{"compound": "Rh5Ta10H4", "space_group": "P42/mnm, tetragonal", "method": "r2SCAN+rVV10", "formation enthalpy [eV atom⁻¹]": -0.3}
{"compound": "Ca2ScAsO6", "space_group": "R-3", "method": "HSE06", "formation enthalpy [eV atom⁻¹]": -2.7}